Calculated properties

Crystal  Space group  System  Functional  Remark  Result
Ag2CdSnS4  I-42m  Bi substituting for S, 1 in 16  HSE06  doubtful: it includes the strain energy of another functional's geometry  ΔE_sub 2.1 eV
tetragonal TiCuGeSi  P4/nmm  (100) face, thickness t = 9.0 Å  vdW-DF3-opt2  doubtful: it includes the strain energy of another functional's geometry  surface energy γ 2.1 J/m2
monoclinic LiCaMgSiN3  C2/m  -  PET-MAD-S 1.6 (machine-learned potential)  -  V/N 12 Å³/atom
AlB2-type vanadium diboride  P6/mmm  -  LDA  -  D(E) averaged from about 0.4 eV below to about 0.4 eV above EF 0.401 states/eV per atom
Hf2Pt8AlNi5  Cm  middle pair  r2SCAN+rVV10  doubtful: it includes the strain energy of another functional's geometry  energy change ΔE on forming the pair from isolated defects 1.482 eV
rhombohedral CsHSe  R3m  (11-20) face, thickness t = 8.4 Å  LDA  -  surface energy γ 0.2 J/m2
D03 Ta3W  Fm-3m  (110) face, thickness t = 9.2 Å  r2SCAN  -  work function φ 4.8 eV
Cd3HgZnS5  R3m  -  Stillinger-Weber (force field)  without LO-TO splitting  highest Γ-point phonon frequency 441 cm-1
Hf2CrB6  P6/mmm  -  PBEsol  without LO-TO splitting  highest Γ-point phonon frequency 932 cm-1
monoclinic Cu5Sb  C2/m  (010) face, thickness t = 5.6 Å  LDA  -  D(E) averaged from about 0.2 eV below to about 0.2 eV above EF 0.313 states/eV per atom
monoclinic Ba2HfTe4  P21/m  vanadium substitutional on hafnium, on 1 of 4 sublattice sites  vdW-DF-cx  -  ΔE_sub 1.8 eV
tetragonal Ti5Zn2Al  I4/mmm  vanadium substitutional on titanium (next to 4 Al and 8 Ti), on 1 of 20 sublattice sites  LDA  -  D(E) averaged from about 0.4 eV below to about 0.4 eV above EF 1.045 states/eV per atom